Calculated properties

1. hafnon (HfSiO₄), K_Hf: DD-RSH-CAM (remark: this charge state isn't settled) d_min(K–O), q = -3 2.33 angstrom, K off-site displacement, q = -3 0.00 angstrom
2. HfZrO4 [Cmmm], interstitial K: r2SCAN (remark: this charge state isn't settled) d_min(K–O), q = 0 2.29 angstrom, d_min(K–O), q = -2 2.30 angstrom, d_min(K–O), q = -3 2.30 angstrom